Simulation summary

Ba2Pt4Ga3Bi [P-4m2] / r2SCAN / mean Ba Bader volume 24.3 Å³ / mean Pt Bader volume 25.9 Å³ / mean Ga Bader volume 15.6 Å³ / mean Bi Bader volume 23.8 Å³